DFT results

monoclinic RuGdCa2O6 (C2/m, monoclinic), (111) slab | band alignment (HSE06, as a correction to r²SCAN+rVV10) (remark: about 1.1 eV less on a face of like energy) | Ev(InP) − Ev (HSE06, lowest-energy facet) 0.53 eV